Simulation summary

| crystal | functional | zero-point correction to the energy relative to the free gas (at the transition state for passing through) [eV] |
|---|---|---|
| one Ne atom on free-standing monolayer 1H-WS2 with one S vacancy in the upper face | r²SCAN+rVV10 | 0.060 |
| single NO molecule on pristine unsupported hexagonal BL SiO2 | r²SCAN+rVV10 | 0.051 |